[r2SCAN] Hf3Ag4Ga4 [Immm], (010) surface: work function Φ = 4.44 eV
[r2SCAN] Cu₃Al [Pmmn], (001) slab: work function Φ = 4.76 eV
[r2SCAN] L10 PtCd, (201) slab: work function Φ = 4.34 eV
[r2SCAN] FeNi₄ [Cmmm], (151) slab: work function Φ = 5.01 eV [measured: FeNi4 (Fm-3m): work function 5 eV]
[r2SCAN+rVV10] NiAs-type ScTe, (10-12) slab: work function Φ = 3.22 eV
[r2SCAN] DyNiSi₂ [Cmcm], (100) slab, NM calculation: work function Φ = 4.21 eV
[r2SCAN] Sm2Ir2Ga [Immm], (001) surface: work function Φ = 2.44 eV
[r2SCAN+rVV10] HfNbN2 [P4/mmm], (100) surface: work function Φ = 3.31 eV
[r2SCAN] Y5Te3 [Pnma], (011) surface: work function Φ = 3.23 eV
[r2SCAN] cubic BaMoO₃, (210) slab: work function Φ = 2.37 eV
[r2SCAN] Pt₅SiSb [P4/mmm], (112) slab: work function Φ = 5.19 eV
[r2SCAN] LaY2Ge4 [Immm], (001) surface: work function Φ = 2.27 eV
[r2SCAN] Sc3IrC4 [C2/m], (110) surface: work function Φ = 3.60 eV
[r2SCAN] Gd₃MgO [Pm-3m], (110) slab: work function Φ = 3.07 eV
[r2SCAN] Zr5ZnSn3 [P63/mcm], (10-10) surface: work function Φ = 4.36 eV
[r2SCAN] Hf₂MoIn [Fm-3m], (210) slab: work function Φ = 3.98 eV
[r2SCAN] MoSn2 [P6222], (10-11) surface: work function Φ = 4.27 eV
[r2SCAN] UCoGa [P-62m], (20-21) slab: work function Φ = 3.58 eV
[r2SCAN] Sr₃Pt₄In₄ [Immm], (114) slab: work function Φ = 3.42 eV
[PBEsol] YNi₂Si [Pnma], (110) slab, NM calculation: work function Φ = 3.72 eV
[r2SCAN] NiAs-type IrSn, (11-20) slab: work function Φ = 4.71 eV
[r2SCAN] Ti₄TaIr [P4/mmm], (103) slab: work function Φ = 4.52 eV
[r2SCAN] Sc2TaN3 [Pnma], (101) surface: work function Φ = 1.80 eV
[r2SCAN] VCoSi [Pnma], (210) surface: work function Φ = 4.83 eV
[r2SCAN] Ir3Sn7 [Im-3m], (211) surface: work function Φ = 4.29 eV
[PBEsol] A15 Nb₃Pt [Pm-3n], (210) slab: work function Φ = 4.23 eV
[r2SCAN] Sc₅Rh₂Ga₄ [Pbam], (101) slab: work function Φ = 3.48 eV
[r2SCAN] YCu₂Ge₂ [I4/mmm], (116) slab: work function Φ = 4.03 eV
[r2SCAN] CaNiGa4 [Cmcm], (021) surface, no spin: work function Φ = 3.47 eV
[r2SCAN] CaAl2Si2 [P-3m1], (10-12) surface: work function Φ = 3.18 eV
[r2SCAN] Nb3Pd [Pm-3n], (211) surface: work function Φ = 3.95 eV
[RPBE] Pd₅Au₇ [C2/m], (31-3) slab: work function Φ = 5.09 eV